Simulation summary

compound; space group; case; functional; result
CrHf7Zr8O32; I-42m; -; r²SCAN; formation enthalpy -3.62 eV atom⁻¹
yttrium(II) oxide; R-3m; -; r²SCAN; atomic volume 18.1 Å3/atom
PbLa2Te; R-3m; -; r²SCAN+rVV10; magnetization M 0.00 Bohr magnetons per atom
Sn3Mg2O8; P63mc; -; HSE06; formation enthalpy -1.98 eV atom⁻¹
lithium calcium orthosilicate; I-42m; -; G0W0 from r²SCAN; "computed minimum direct band gap (G0W0+SOC) 9.10 eV; computed difference between the direct and fundamental band gaps (G0W0+SOC) 0.48 eV"
LaKSiO4; Pnma; -; r²SCAN; "rigidity modulus 35 GPa; E 94 GPa"
Pd5Se8; F-43m; -; r²SCAN+rVV10; magnetization M 0.00 Bohr magnetons per atom
MoRhSi; Pnma; (210) surface; r²SCAN; surface formation energy 2.30 J m-2